Computed values

Calculations on MnCuAs (No. 189) with GGA-PBE yield a total magnetic moment per atom of 0.00 μB/atom.